{"formula": "Al4Pt2NiRh", "sg": "No. 44", "case": "-2.4% uniaxial deformation along [010]", "xc": "MACE-MPA-0 (machine-learned potential)", "remark": "doubtful: it relaxed to a cell whose proportions differ from the given one's by over 8%", "energy relative to the unstrained cell [meV/atom]": 2.908, "uniaxial stress, positive in tension [GPa]": -3.281}
{"formula": "AgK4RbAs2", "sg": "No. 166", "xc": "r2SCAN meta-GGA", "remark": "doubtful", "hole mass (harmonic mean over directions) [m_e]": 1.051}
{"formula": "ordered Si0.5Ge0.5O2", "sg": "No. 14", "xc": "MACE-MPA-0 (machine-learned potential)", "volume [Å³ per atom]": 9}
{"formula": "GaNi2Cr", "sg": "No. 123", "xc": "HSE06 hybrid DFT", "net magnetic moment [μB per atom]": 1.2}
{"formula": "PtCo6Ge4", "sg": "No. 156", "xc": "r2SCAN meta-GGA", "remark": "doubtful; without LO-TO splitting", "highest zone-center phonon frequency [cm⁻¹]": 309}
{"formula": "Ga3Cd", "sg": "No. 65", "xc": "r2SCAN-L", "remark": "doubtful: it includes the strain energy of another functional's geometry", "formation energy [eV per atom]": 0.1}
{"formula": "AlCu2Ca", "sg": "No. 166", "xc": "DFT (PBEsol)", "elastic constant C13 [GPa]": 19.95, "elastic constant C33 [GPa]": 80.21, "elastic constant C44 [GPa]": 18.34, "Poisson's ratio (Hill average)": 0.262, "longitudinal speed of sound in a polycrystal [km/s]": 5.001, "transverse speed of sound in a polycrystal [km/s]": 2.842}
{"formula": "NTe", "sg": "No. 63", "xc": "r2SCAN+rVV10", "density of states within about 0.2 eV of the Fermi level [states/eV per atom]": 0.225, "mean Fermi velocity [10⁵ m/s]": 7.935}